Formula; Space group; System; Functional; Result
cubic HfRhCo4; No. 216; on the lattice of NbRhCo4; r2SCAN; softest optical mode frequency at q = 0 (negative if unstable) 137.8 cm-1
triclinic ordered PbHg2Se1.5S1.5; No. 1; -; r2SCAN; "softest optical mode frequency at q = 0 (negative if unstable) 14.98 cm-1; mean electronic dielectric constant ε∞ 8.547; direction-averaged n(0) 2.924"
rhombohedral CaGeF6; No. 148; -; PET-MAD-S 1.6 (machine-learned potential); softest optical mode frequency at q = 0 (negative if unstable) 99.86 cm-1
Ba2PtSe; P4/mmm; -; r2SCAN; "softest optical mode frequency at q = 0 (negative if unstable) 42.75 cm-1; average lattice thermal conductivity at room temperature 3.691 W/(m·K); in-plane (⊥ c) lattice thermal conductivity at room temperature 3.919 W/(m·K); phonon thermal conductivity along the c-axis at room temperature 3.234 W/(m·K); average κL at room temperature (isotopically pure) 3.739 W/(m·K)"
orthorhombic InAl2B2N5; No. 44; +1.5% uniaxial strain along [001]; HSE06; softest optical mode frequency at q = 0 (negative if unstable) 136.6 cm-1
alpha-Ta2C; No. 164; +1.6% biaxial strain in the (11-20) plane; MACE-MPA-0 (machine-learned potential); softest optical mode frequency at q = 0 (negative if unstable) 102.5 cm-1
BaCaS2; P63/mmc; -; HSE06; softest optical mode frequency at q = 0 (negative if unstable) 59.18 cm-1
monoclinic AgSn2Br5; No. 15; -; PBEsol; "softest optical mode frequency at q = 0 (negative if unstable) 12.01 cm-1; mean electronic dielectric constant ε∞ 7.081; direction-averaged n(0) 2.661"
rhombohedral ScYO2; No. 166; on the lattice of LaYO2; PBEsol; softest optical mode frequency at q = 0 (negative if unstable) -214.0 cm-1
Rh2CuAl3; P4/mmm; -; PET-OMAD-S (machine-learned potential); softest optical mode frequency at q = 0 (negative if unstable) 109.2 cm-1
tetragonal ordered Hf0.5Ti1.5P; No. 107; -; PET-OMAD-S (machine-learned potential); softest optical mode frequency at q = 0 (negative if unstable) 125.7 cm-1
3R β-CuCNS; No. 160; +2% uniaxial strain along [11-20]; r2SCAN+D4; "softest optical mode frequency at q = 0 (negative if unstable) 118.7 cm-1; mean electronic dielectric constant ε∞ 4.632; direction-averaged n(0) 2.152"
Ca3S2Se; P-3m1; -3.6% biaxial strain in the (10-10) plane; PBEsol; "softest optical mode frequency at q = 0 (negative if unstable) 119.5 cm-1; average lattice thermal conductivity at room temperature 12.76 W/(m·K); in-plane (⊥ c) lattice thermal conductivity at room temperature 13.30 W/(m·K); phonon thermal conductivity along the c-axis at room temperature 11.70 W/(m·K); average κL at room temperature (isotopically pure) 13.47 W/(m·K)"
rhombohedral AlNiF6; No. 148; -; PBEsol; softest optical mode frequency at q = 0 (negative if unstable) 126.8 cm-1
trigonal Sn3TeS2Se3; No. 156; -; r2SCAN+D3(BJ); softest optical mode frequency at q = 0 (negative if unstable) 16.89 cm-1
Mg3Y3PtSi2; P-62m; -; PBEsol; "softest optical mode frequency at q = 0 (negative if unstable) 96.35 cm-1; phonon-limited in-plane resistivity ρab at room temperature 63.87 μΩ-cm; c-axis ρe-ph at room temperature 28.00 μΩ-cm; electron-phonon coupling strength λ 0.276; mean free path le of conduction electrons at room temperature 6.746 nm"